zinc-blende gallium arsenide, Sr$_\text{Ga}$, chemical potentials referenced to the elemental phases
functional: rev-vdW-DF2 with HSE06 band edges
remark: not converged with the cell's size; not checked against measurements
defect formation energy at mid-gap: 0.89 eV
stable charge state q at midgap E$_F$: -1 e

MoNBr$_3$(ad) → MoBr$_3$(ad) + N(ad) on β-Mo$_2$N(001) (Mo/N-terminated)
functional: harmonic transition-state theory on RPBE//rev-vdW-DF2
remark: the barrier may be far too high, as the path may not begin at the reactant's lowest pose; a reactant or product has no intact minimum
log10(k$_1$/s⁻¹), forward step, T = 200 °C: -6.0
log10(k$_1$/s⁻¹), forward step, T = 300 °C: -2.6
log10(k$_1$/s⁻¹), forward step, T = 400 °C: -0.3

surface-hydroxylated α-Al$_2$O$_3$(0001) with bridge-bonded OH at an areal density of 15.3 nm⁻², band of the antisymmetric Hf-Cl stretch of Cl bonded to Hf (one mode per cell) at the reacting site after the step O-H* + HfCl4 → O-HfCl3* + HCl, supercell cross-section 1.4 nm²
functional: PBEsol
remark: not checked against measurements; the product may have lower forms; less sure, as it couples to atoms that were held
infrared band strength per cell for out-of-plane polarisation: 4.5 km/mol

a-In–Ga–Zn–O with cation ratio In:Ga:Zn = 3:1:1, O atom (bonded to 2 In and 3 Zn; to 2 In and 2 Zn without the defect; 2.66 Å from the defect) at interstitial H (charge -1; as H on metal; nearest metals In at 1.8 Å, Zn at 1.9 Å, Ga at 2.7 Å, In at 2.9 Å and In at 3.3 Å)
functional: HSE06 on r2SCAN geometries
remark: such values missed their lab check; a learned potential made the glass; usually not the lowest form at this charge
¹⁷O quadrupolar coupling constant C_Q: 2.61 MHz

pristine Ru(0001), RuO4 adsorbed on a full inhibitor layer of bis(dimethylamino)dimethylsilane (bound by SiMe2(NMe2)2 → SiC6H17N2* + ½ H2; 1.9 per nm²), simulation cell cross-section 1.57 nm²
functional: optB88-vdW//r2SCAN+rVV10
remark: not checked against measurements; the adsorbed precursor is ionized, so this holds only at about one per cell
E$_{ads}$ of the molecule (negative = bound): -1.48 eV

Ge vacancy near the pseudomorphic Si$_{0.75}$Ge$_{0.25}$/Si(001) interface, interface 1, 2.1 Å into Si$_{0.75}$Ge$_{0.25}$, 4×Si coordination
functional: HISS
remark: one site in one model; one charge is only metastable; a nearby site is lower; a lower state of another sort isn't counted; the same calculation in HSE06 missed its lab check
E(+2/+1) − E$_V$, with E$_V$ of Si$_{0.75}$Ge$_{0.25}$: -0.11 eV

cobalt disilicide in Fm$\bar{3}$m, no. 225, suspended (110)-oriented film, 0.75 nm in thickness,, 4 atomic planes, ordered array of 5 N adatoms per nm² on the upper surface, at 300 K, current flow in the [1$\bar{1}$0] direction
functional: r2SCAN
remark: not checked against measurements
Sharvin conductance per unit width with E$_F$ shifted by -0.2 eV: 5.32 G₀/nm
Sharvin conductance per unit width with E$_F$ shifted by -0.1 eV: 5.42 G₀/nm
Sharvin conductance per unit width with E$_F$ shifted by +0.1 eV: 6.01 G₀/nm
Sharvin conductance per unit width with E$_F$ shifted by +0.2 eV: 5.07 G₀/nm

free-standing Hf$_{0.5}$Zr$_{0.5}$O$_2$ slab (parent phase: tetragonal P42/nmc, orientation: (112), cation layers: 8), indexed with a = 3.6 Å, b = 3.6 Å, c = 5.2 Å, alternating Hf/Zr layers, coverage of 3 NH$_3$ per 37 Å² surface cell on each side
functional: one-shot HSE06 on r2SCAN+rVV10 orbitals and geometries
remark: this method missed its lab check; it may have no barrier to the lower form; some molecules are loosely bound and turn easily; sensitive to the arrangement of H; only metastable; the k-mesh can miss a band edge
IP (bulk VBM, average of both sides): 5.87 eV

AlBr adsorbed on the (110) facet of Al$_3$Ta with Al as the terminating layer
functional: r2SCAN+rVV10//rev-vdW-DF2
remark: the same calculation in rev-vdW-DF2 missed its lab check on binding energies; the surface itself rearranges; some starts fell apart, so it may be short-lived
free energy of adsorption with harmonic vibrational contributions at 200 °C and 10 Pa: -0.65 eV
free energy of adsorption with harmonic vibrational contributions at 300 °C and 10 Pa: -0.41 eV
free energy of adsorption with harmonic vibrational contributions at 400 °C and 10 Pa: -0.17 eV

gaseous BrO2, name: bromine dioxide
functional: ωB97X-D3(BJ)
distance from the bromine centre to a ligand oxygen atom: 1.626 Å
angle between two Br–O bonds: 113 degrees

a-In–Ga–Zn–O with cation ratio In:Ga:Zn = 1:1:2, Zn atom (bonded to 4 O; 3.80 Å from the defect) at an O vacancy (charge 0; the missing O was bonded to 1 In and 3 Zn; nearest metals In at 1.6 Å, Zn at 1.8 Å, Zn at 2.3 Å, Zn at 2.4 Å and Ga at 3.6 Å)
functional: HSE06 on r2SCAN geometries
remark: such values missed their lab check; a learned potential made the glass
⁶⁷Zn quadrupolar coupling constant C_Q: 27.4 MHz

Ge–Si bond cleavage in Ge(SiH$_3$)(OH)$_2$-SiH$_3$ (a cluster model of SiGe) by HF together with H$_3$O⁺ in aqueous solution, microsolvated by 3 additional H2O, c(preassociated etchant) = 1 mol/L, associative path
functional: ωB97M-V/SMD//B3LYP-D4
remark: this method missed its lab check; the change with temperature is unreliable; ωB97M-V's barriers for Ge and SiGe are far above those from measured etch rates
activation free energy at 80 °C (largest rise from the reactants or any earlier minimum): 169.5 kJ mol⁻¹
log10 of the pseudo-first-order Eyring rate constant per bond in s⁻¹ at 80 °C and 1 mol/L preassociated etchant: -12.2

4H-silicon carbide in P6$_3$mc, no. 186, O$_\text{C}$–Vac$_\text{C}$ complex, 4H polytype, charge 0, on the C site with 4 Si at 1.89 Å and the C site with 4 Si at 1.88 to 1.90 Å, atom: C with 4 Si at 1.85 to 1.92 Å, 3.0 Å from the defect
functional: r2SCAN ΔSCF
remark: such values missed their lab check
C 1s BE shift referenced to the same crystallographic site in the pristine host: 0.29 eV
C 1s core-level binding energy shift relative to the average over C sites in the perfect crystal: 0.27 eV
C 1s initial-state CLS vs. the equivalent site in defect-free bulk: 0.31 eV
final-state contribution to the C 1s core-level shift relative to the same site in the perfect crystal: -0.02 eV

isolated Cl$_2$ molecule on defect-free, free-standing hexagonal bilayer SiO$_2$, at its physisorption site
functional: r2SCAN+rVV10
largest sheet-atom displacement: 0.11 Å
net spin magnetisation: 0.00 Bohr magnetons

tetragonal (P42/nmc) Hf0.5Zr0.5O2 with La on 6.25% of the cation sites and compensating vacancies on 1.56% of the O sites, clamped to the polar phase's (001) plane at -2% biaxial strain, in its own lowest orientation, one quasi-random Hf15Zr15La2O63 cell
functional: LDA
remark: not checked against measurements
average high-frequency dielectric constant ε$_∞$: 5.38

vanadium nitride in P$\bar{6}$m2, no. 187, vacancy-mediated migration of cobalt, replacing vanadium, with a vanadium-site vacancy as its partner
functional: RPBE on r2SCAN geometries
remark: not checked against measurements
solute–vacancy binding energy (positive = attractive): 0.18 eV

PZT 50/50 in R3m, no. 160, Al$_\text{i}$
functional: DD-RSH-CAM
remark: a lower state may be missing; this method missed its lab check on levels
ZPL energy for hole capture by the +2 charge state: 3.28 eV
lattice reorganization energy λ (h⁺ capture, initial q = +2): 1.20 eV
average phonon energy ⟨ħω⟩ for hole trapping at a defect of charge +2: 81 meV
lower limit of the Huang-Rhys parameter for hole capture at q = +2: 14.8
classical NMP hole-capture barrier (initial charge state +2): 0.90 eV
PL peak position for radiative hole capture by the +2 charge state: 2.08 eV

interstitial O in amorphous InGaZnO4, at a site where it rests at charge 0 as a peroxide ion, with O bonded to Ga at 1.91 Å, In at 2.13 Å, and O bonded to In at 2.19 Å, In at 2.33 Å, Fermi level at the conduction band minimum, against ½O2
functional: HISS
remark: a learned potential made the glass; not checked against measurements, and a related check on crystals missed; a single hole may be bound too weakly; one site in one model
defect formation energy, q = -1: -0.17 eV

Cu in Fm-3m, free-standing 1.86 nm thick (111) film, 9 atomic layers, with 9 N atoms/nm² adsorbed in an ordered layer on the top face
functional: r2SCAN
remark: the adsorbed layer is unstable against desorbing as molecules
relaxed interlayer spacing d_1,2 (layers numbered from the top): 2.109 Å
relaxed interlayer spacing d_2,3 (layers numbered from the top): 2.063 Å
relaxed interlayer spacing d_3,4 (layers numbered from the top): 2.074 Å

[Ce(H$_3$SiO$_4$)(OH)(H$_2$O)$_6$]⁺ cation in water, square antiprismatic, doublet, ligand bound by 1 O, protonated at O ×3; ligand, in any protonation state: silicate
functional: ωB97M-V/SMD//B3LYP-D4 with 12 explicit outer waters
total IAO charge on the outer water molecules: 0.15 e

amorphous InZnO_x (In/Zn = 1/1), O atom (bonded to 3 In; to 3 In and 1 Zn without the defect; 2.42 Å from the defect) at interstitial H (charge +1; as a hydroxyl; nearest metals In at 2.5 Å, In at 2.6 Å, In at 2.9 Å, In at 3.2 Å and Zn at 3.2 Å)
functional: HSE06 on r2SCAN geometries
remark: such values missed their lab check; a learned potential made the glass; includes a lasting rearrangement of the glass
¹⁷O quadrupolar coupling constant C_Q: 4.73 MHz

clean C54-TiSi$_2$(001) surface, HfCl4 adsorbed on a full inhibitor layer of (dimethylamino)trimethylsilane (bound by SiMe3(NMe2) → SiC3H9* + C2H6N*; 1.3 per nm²), less one molecule per cell,, simulation cell cross-section 1.57 nm²
functional: r2SCAN+rVV10
remark: not checked against measurements; the slab has a lower form
E$_{ads}$ of the molecule (negative = bound): -3.85 eV

Si(111), with one H on each top Si atom, then modified (H replaced by F: 0.9 per nm²), recoil ejection of SiF from the surface, kick along the outward normal to the group SiF as a whole, which has 3 Si-Si bonds to the surface and whose Si lies 1.63 Å below the highest atom, 1.15 nm² cell at 0 K
functional: r2SCAN
mean length of its Si-Si bonds to the surface (before the kick): 2.35 Å
Si-F bond length within the group (before the kick): 1.63 Å
total Bader charge of the group before recoil: -0.21 e

V_O+2H complex in a-InGaO (In:Ga = 3:1), average over sites
functional: HISS
remark: a learned potential made the glass; not checked against measurements; only 4 of 8 sites gave a value; a larger cell would probably lower r2SCAN's barrier at most sites
lowest single-step E$_a$ (2 M–H → H$_2$, q = 0): 1.49 eV

reaction H2* + Cl* → HCl* + H* on Ru/Si-terminated CsCl-type RuSi(110)
functional: rev-vdW-DF2
remark: not checked against measurements
ΔE$_{rxn}$ (species adsorbed separately): 0.63 eV

CH$_2$NHC(a) → CHNHC(a) + H(a) on the Ir(111) facet
functional: harmonic transition-state theory on r2SCAN+rVV10//rev-vdW-DF2
remark: the same calculation in rev-vdW-DF2 missed its lab check on barriers
log10(k$_1$/s⁻¹), forward step, T = 200 °C: 6.2
log10(k$_1$/s⁻¹), forward step, T = 300 °C: 7.4
log10(k$_1$/s⁻¹), forward step, T = 400 °C: 8.4
log10 of the reverse rate coefficient in s⁻¹ per surface site at 300 °C, for unit coverages of the reacting species: 6.9

a-HfO$_2$ slab with 6.7 surface OH per nm², reaction OH* + SiMe3(NHSiMe3) → hmds* + H2O (SiMe3(NHSiMe3) = hexamethyldisilazane), 10 Pa gas pressure, 1.19 nm² cell
functional: transition-state theory on optB88-vdW//r2SCAN+rVV10
remark: r2SCAN+rVV10 missed its lab check on sticking probabilities; one patch of a glass that a learned potential made; with estimated vibrations
log10 of the net rate per site in s⁻¹ at 150 °C, ignoring competing reactions: -9.0
log10 of the net rate per site in s⁻¹ at 250 °C, ignoring competing reactions: -7.6
log10 of the net rate per site in s⁻¹ at 350 °C, ignoring competing reactions: -6.6
log10 of the net rate per site in s⁻¹ at 450 °C, ignoring competing reactions: -5.9

Mo on W(110)-supported pseudomorphic bilayer Ag (one adatom)
functional: PBEsol
remark: the same calculation in r2SCAN+rVV10 missed its lab check on metal adatoms; the added element's arrangement is assumed
adsorption energy referenced to the isolated gas-phase atom (negative if bound): -2.400 eV

isolated neutral Fe–Mo atom pair, head-on impact, CM-frame energies, lowest electronic state obtained
functional: scalar-relativistic CCSD(T)
remark: not checked against measurements; less sure, as one determinant describes the pair poorly
minimum internuclear distance at a collision energy of 1 eV: 1.674 Å
minimum internuclear distance at a collision energy of 3 eV: 1.544 Å
minimum internuclear distance at a collision energy of 10 eV: 1.386 Å
minimum internuclear distance at a collision energy of 30 eV: 1.213 Å
minimum internuclear distance at a collision energy of 100 eV: 0.995 Å

(21$\bar{3}$0)-oriented 180° domain wall in AlN with the wurtzite structure, IDB* inversion domain boundary, kinks every 2½ unit cells, wall step by motion of these kinks, biaxial strain of +1% normal to the c axis
functional: PBEsol
remark: not checked against measurements
E$_{DW}$: 272.4 mJ/m²
domain-wall migration barrier per unit area: 163.8 mJ/m²
change in polarization across the domain wall: 257.5 μC/cm²

an isolated pair of neutral K and Ba atoms, lowest electronic state found, head-on collision, by centre-of-mass energy
functional: scalar-relativistic ωB97M-V
remark: not checked against measurements
minimum internuclear distance at a collision energy of 1 eV: 2.988 Å
minimum internuclear distance at a collision energy of 3 eV: 2.392 Å
minimum internuclear distance at a collision energy of 10 eV: 1.937 Å
minimum internuclear distance at a collision energy of 30 eV: 1.559 Å
minimum internuclear distance at a collision energy of 100 eV: 1.183 Å
minimum internuclear distance at a collision energy of 300 eV: 0.878 Å

orthorhombic nickel monosilicide in Pnma, no. 62, nickel-vacancy-assisted migration of nickel-site platinum, path: the lowest for long-range travel along one line
functional: PBEsol
remark: a rival form or path lies close; not checked against measurements
pressure derivative of the migration barrier, dE_m/dP: 3.1 Å³
strain derivative of the migration barrier for biaxial strain in the (001) plane (tensile positive): -18 meV/%
strain coefficient of the migration energy under uniaxial tension along [100]: 22 meV/%